Computed values

Task: estimate the DFT (PBEsol) result for CaPbTi2O6 (space group Pmm2).
Answer: lattice constant a 3.763 angstrom, lattice parameter b 7.597 angstrom, c-axis length 4.393 angstrom, mass density 5.805 g cm⁻³, average distance from each atom to its closest neighbor 1.965 angstrom and average distance between Ti and its 5 nearest neighbours 1.909 angstrom

Q: What does DFT (PBEsol) give for the Zn_{Al} defect in InAlAsSb (space group Pmm2) (1 in 8)?
A: The lattice constant a is 4.274 angstrom, the lattice parameter b is 4.330 angstrom, the c-axis length is 6.136 angstrom, the mean dopant–neighbour distance over the 4 closest atoms is 2.544 angstrom and the volumetric strain based on volume per atom is -0.393 %.

Task: estimate the r²SCAN+D3(BJ) result for In2AlGaTe4 (space group P3m1).
Answer: lattice constant a 4.186 angstrom and c-axis length 17.65 angstrom

Q: What does r2SCAN meta-GGA give for the Pb_{In} defect (site 4 of 4) in Pd2In2Bi (space group P3m1) (8.33% Pb)?
A: The lattice constant a is 4.617 angstrom, the c-axis length is 11.97 angstrom, the mean dopant–neighbour distance over the 6 closest atoms is 2.875 angstrom and the volumetric strain based on volume per atom is 1.090 %.

Task: estimate the DFT (PBE) result for buetschliite (K2CaC2O6).
Answer: lattice constant a 5.431 angstrom and c-axis length 18.56 angstrom
Measurements on K2CaC2O6 (R-3m) find a = 5.382, c = 18.156 Å (bütschliite).

Task: estimate the DFT (PBEsol) result for the N_{O} defect (3-fold site) in fergusonite yttrium orthoniobate (space group C2/c) (6.25% N).
Answer: lattice constant a 7.061 angstrom, lattice parameter b 10.93 angstrom, c-axis length 5.078 angstrom, mean distance between the dopant and the closest atom 1.908 angstrom and volumetric strain based on volume per atom 0.787 %

Task: estimate the r2SCAN meta-GGA result for the Al_{Si} defect (site 1 of 3) in SnGe2Si3N8 (space group Pm) (1 in 6).
Answer: lattice constant a 7.881 angstrom, lattice parameter b 3.058 angstrom, c-axis length 7.984 angstrom, mean dopant–neighbour distance over the 4 closest atoms 1.849 angstrom and volumetric strain based on volume per atom 1.966 %

Q: What does r2SCAN meta-GGA give for In6P4SbAs (space group C222)?
A: The lattice constant a is 6.049 angstrom, the lattice parameter b is 18.13 angstrom and the c-axis length is 6.048 angstrom.

Q: What does PBE+D3(BJ) give for elemental selenium (space group P3121)?
A: The lattice constant a is 4.133 angstrom and the c-axis length is 5.122 angstrom.
When it is measured, a = 4.36, c = 4.95 Å (gray, 298 K).

Task: estimate the r²SCAN+D3(BJ) result for NbSnSe4 (space group P-3m1).
Answer: lattice constant a 3.669 angstrom and c-axis length 12.37 angstrom

Q: What does r2SCAN meta-GGA give for the Ta_{Ti} defect in TiSi2-type titanium digermanide (25% Ta)?
A: The lattice constant a is 5.030 angstrom, the lattice parameter b is 8.627 angstrom, the c-axis length is 8.772 angstrom, the mean dopant–neighbour distance over the 10 closest atoms is 2.795 angstrom and the volumetric strain based on volume per atom is 0.295 %.

Q: What does DFT (PBEsol) give for the In_{Cd} defect (next to 6 Cd, 1 Ge and 1 Si) in Ca2Cd6SiGe (space group P4mm) (16.7% In)?
A: The lattice constant a is 6.141 angstrom, the c-axis length is 6.082 angstrom, the mean dopant–neighbour distance over the 8 closest atoms is 2.959 angstrom and the volumetric strain based on volume per atom is 0.827 %.